Simulation summary

- Heusler Rh2NiSn, Cu_Ni, 1 in every 8 substituted: PET-OMat-S (machine-learned potential) substitutional energy -0.40 eV
- Ni2In3 in No. 164, Cu_Ni, 1 in every 12 substituted: r2SCAN meta-GGA substitutional energy 0.36 eV
- TiSi2 in No. 153, Mg_Ti, 1 in every 9 substituted: DFT (PBEsol) substitutional energy 2.75 eV
- CsCu3S2 in No. 164, Se_S, 1 in every 12 substituted: r2SCAN meta-GGA substitutional energy 0.36 eV
- V3MnGa2C2 in P3m1, Ti substituting for Mn, 1 in 4: r2SCAN+rVV10 (remark: doubtful: it includes the strain energy of another functional's geometry) substitutional energy -0.92 eV
- PtNi2Cu5 in No. 55, Ag_Ni, 1 in every 8 substituted: DFT (PBEsol) substitutional energy 0.35 eV
- AlB2-type TaB2, Ti_Ta, 1 in every 8 substituted: TPSS (remark: doubtful: it includes the strain energy of another functional's geometry) substitutional energy -1.51 eV
- Zn3V2O8 in No. 64, Co_Zn (site 1 of 2), 1 in every 6 substituted: r2SCAN meta-GGA substitutional energy 0.84 eV
- Nb2S in No. 12, N_S (site 1 of 2), 1 in every 12 substituted: DFT (PBEsol) substitutional energy 1.42 eV
- TiB in Pnma, Br substituting for B, 1 in 16: PET-MAD-S 1.6 (machine-learned potential) substitutional energy 3.71 eV
- TeSe2, P substituting for Se in a sheet, 1 in 24: r2SCAN meta-GGA (remark: doubtful: it includes the strain energy of another functional's geometry) substitutional energy 0.92 eV
- ScAgSnS4 in No. 74, Se_S (next to 1 Ag, 1 Sc and 2 Sn), 1 in every 16 substituted: optB88-vdW (remark: doubtful: it includes the strain energy of another functional's geometry) substitutional energy 0.40 eV